Calculated properties

crystal  case  theory  remark  transition level above valence band of Si0.25Ge0.75 (+2/+1) [eV]  transition level above valence band of Si0.25Ge0.75 (+2/0) [eV]  transition level above valence band of Si0.25Ge0.75 (+1/0) [eV]
Ge dangling bond (backed by two Si and one Ge) with added OH near the interface of SiO2 on relaxed Si0.25Ge0.75(001)  0.9 Å into the Si0.25Ge0.75 from interface 1  TASK  one site in one model; one charge is only metastable; a lower structure may be missing; the passivant also bonds to other atoms; its rebonding leaves an atom further out short of a bond; the same calculation in HSE06 missed its lab check  -0.40  -0.77  -1.14